Crystal & Space group & Theory & Remark & Result \\
\hline
melilite-type Ba2CuGe2O7 & - & r²SCAN and HSE06 & signs depend on the cell's orientation & piezoelectric constant d14 9.0 pC/N; piezoelectric constant d36 -1.2 pC/N \\
Cd4BeS5 & #82 & r2SCAN & signs depend on the cell's orientation & piezoelectric constant d14 6.9 pC/N; piezoelectric constant d15 4.6 pC/N; piezoelectric constant d31 2.6 pC/N; piezoelectric constant d36 6.3 pC/N \\
AgMnInTe3 & #8 & r²SCAN+rVV10 and PBEsol+U & signs depend on the cell's orientation & piezoelectric constant d31 2.1 pC/N; piezoelectric constant d32 -2.2 pC/N; piezoelectric constant d33 0.4 pC/N; piezoelectric constant d35 -0.5 pC/N \\
enargite-type Cu3PSe4 & - & r2SCAN & signs depend on the cell's orientation & piezoelectric constant d15 -2.4 pC/N; piezoelectric constant d24 -0.4 pC/N; piezoelectric constant d31 0.3 pC/N; piezoelectric constant d32 0.7 pC/N; piezoelectric constant d33 -0.9 pC/N \\
InAl2N3 & Cc & r2SCAN & signs depend on the cell's orientation & piezoelectric constant d11 1.6 pC/N; piezoelectric constant d12 -1.8 pC/N; piezoelectric constant d13 0.1 pC/N; piezoelectric constant d15 1.9 pC/N; piezoelectric constant d24 1.9 pC/N; piezoelectric constant d26 -3.5 pC/N \\
TlZnAsO4 & P21 & r2SCAN & signs depend on the cell's orientation & piezoelectric constant d14 0.0 pC/N; piezoelectric constant d16 -8.3 pC/N; piezoelectric constant d21 6.2 pC/N; piezoelectric constant d22 6.1 pC/N; piezoelectric constant d23 -10.4 pC/N; piezoelectric constant d25 1.6 pC/N \\
swedenborgite NaBe4SbO7 & - & r2SCAN & signs depend on the cell's orientation & piezoelectric constant d15 1.2 pC/N; piezoelectric constant d31 0.5 pC/N; piezoelectric constant d33 -0.9 pC/N \\
ZnAl2TeSe3 & #1 & r²SCAN+rVV10 and r²SCAN & signs depend on the cell's orientation & piezoelectric constant d21 -0.1 pC/N; piezoelectric constant d22 -0.1 pC/N; piezoelectric constant d23 0.1 pC/N; piezoelectric constant d24 0.2 pC/N; piezoelectric constant d25 2.4 pC/N; piezoelectric constant d26 -0.2 pC/N \\
BaAg2TiS4 & #23 & r2SCAN & signs depend on the cell's orientation & piezoelectric constant d14 -8.5 pC/N; piezoelectric constant d25 22.4 pC/N; piezoelectric constant d36 -6.8 pC/N \\
CuGa5S8 & C2 & r2SCAN & signs depend on the cell's orientation & piezoelectric constant d34 -1.5 pC/N; piezoelectric constant d36 0.6 pC/N \\
AgCrTeO6 & #9 & r²SCAN and HSE06 & signs depend on the cell's orientation & piezoelectric constant d11 3.0 pC/N; piezoelectric constant d12 -1.9 pC/N; piezoelectric constant d13 -0.9 pC/N; piezoelectric constant d15 -0.1 pC/N; piezoelectric constant d24 1.0 pC/N; piezoelectric constant d26 -4.4 pC/N \\
Ca4Mn3O3(BO3)3(CO3) & #173 & r²SCAN+U and HSE06 & signs depend on the cell's orientation & piezoelectric constant d14 -0.4 pC/N; piezoelectric constant d15 -1.0 pC/N; piezoelectric constant d31 -0.6 pC/N; piezoelectric constant d33 -1.2 pC/N \\